DFT results

NiPtAuZn [#123], 2/2 superlattice; r²SCAN+SOC; net magnetic moment: 0.16 μB/atom
Sc6Ru4FeCo [#47], 1/1 superlattice; HSE06; net magnetic moment: 0.21 μB/atom